Computed values

At the ωB97X-D3(BJ) level, the transition state of the gas-phase ligand exchange Pt(MeCp)(CH3)3 + Al(CH3)2Cl → Pt(MeCp)(CH3)2Cl + Al(CH3)3 (singlet path, step 1 of 2) shows a Pt-C distance (bond that the reaction breaks) of 2.10 Å, a Pt-C Mayer bond order (bond that the reaction breaks) of 0.73, a Al-Cl distance (bond that the reaction breaks) of 2.17 Å, a Al-Cl Mayer bond order (bond that the reaction breaks) of 0.92, a Pt-Cl distance (bond that the reaction forms) of 2.86 Å and a Pt-Cl Mayer bond order (bond that the reaction forms) of 0.21.

At the ωB97X-D3(BJ) level, the reactant complex of the gas-phase insertion Pt(CH3)2(cod) + SiF2 → Pt(SiF2CH3)(CH3)(cod) (singlet; cod: 1,5-cyclooctadiene) shows a Pt-C distance (bond that the reaction breaks) of 2.06 Å, a Pt-C Mayer bond order (bond that the reaction breaks) of 0.96, a Pt-Si distance (bond that the reaction forms) of 2.65 Å, a Pt-Si Mayer bond order (bond that the reaction forms) of 0.62, a Si-C distance (bond that the reaction forms) of 3.15 Å and a Si-C Mayer bond order (bond that the reaction forms) of 0.04.

According to ωB97X-D3(BJ), the reactant complex of the gas-phase ligand exchange Pt(CH3)2(cod) + AlH3 → PtH(CH3)(cod) + AlH2(CH3) (singlet; cod: 1,5-cyclooctadiene) has a Pt-C distance (bond that the reaction breaks) of 2.05 Å, a Pt-C Mayer bond order (bond that the reaction breaks) of 0.97, a Al-H distance (bond that the reaction breaks) of 1.61 Å, a Al-H Mayer bond order (bond that the reaction breaks) of 0.89, a Pt-H distance (bond that the reaction forms) of 3.19 Å and a Pt-H Mayer bond order (bond that the reaction forms) of 0.04.

At the ωB97X-D3(BJ) level, the transition state of the gas-phase protolysis Pt(MeCp)(CH3)3 + HN(CH3)2 → Pt(N(CH3)2)(MeCp)(CH3)2 + CH4 (singlet path) shows a Pt-C distance (breaking bond) of 2.38 Å, a Pt-C Mayer bond order (breaking bond) of 0.47, a H-N distance (breaking bond) of 1.34 Å, a H-N Mayer bond order (breaking bond) of 0.35, a Pt-N distance (forming bond) of 2.11 Å and a Pt-N Mayer bond order (forming bond) of 0.47.